DFT results

## organosilicate glass (SiCOH) with CH3/Si = 2/3 (Si$_{27}$C$_{18}$O$_{45}$H$_{54}$ model), reaction Si-O + HCl → Si-Cl + H-O of one molecule with one Si-O bond, one bond selected for low E$_{TS}$, r = 1.65 Å, θ(Si–O–Si) = 127°, nearest neighbors of attacked Si: 3 O and 1 C, of leaving O: 2 Si
r2SCAN on r2SCAN+rVV10 geometries results
remark: not checked against measurements; the glass is a bond-switching model
pre-reaction complex (PRC) formation energy from the free gas molecule and the empty glass host: 0.01 eV

## BPSG oxide with atomic ratios B/Si = 3/14 and P/Si = 2/14 (simulation cell Si$_{28}$B$_6$P$_4$O$_{75}$), reaction B-O + HF → B-F + H-O of one molecule with one B-O bond, one representative bond, r = 1.35 Å, attacked atom B (neighbors O ×3), leaving atom O (neighbors B ×1, Si ×1, bond angle 142°)
PBE0-D3(BJ) on r2SCAN+rVV10 geometries results
remark: not checked against measurements; the glass is a bond-switching model
pre-reaction complex (PRC) formation energy from the free gas molecule and the empty glass host: -0.36 eV